Computed values

With r2SCAN+rVV10, we obtain for an F atom (bonded to Ge of the surface; accepting an H bond from O) of reacted XeF2 (split into Xe (with no bond to the surface), F (on Ge) and F (on Si)) on Si0.5Ge0.5(100), with OH on each dimer's Si and H on its Ge, on alternate sides of the row (coverage 0.82 per nm²) (remark: one random arrangement of the alloy; other products may be lower) a fluorine–germanium bond distance to the surface of 1.80 Å, a H-bond distance as acceptor, measured to the H on the donor O of 1.91 Å and a z coordinate relative to the highest non-hydrogen atom of the slab without adsorbate of -1.1 Å.